| formula | space group | system | method | surface energy σ [J/m^2] |
|---|---|---|---|---|
| strontium fluoroberyllate | Pnma | (110) surface | r2SCAN | 0.50 |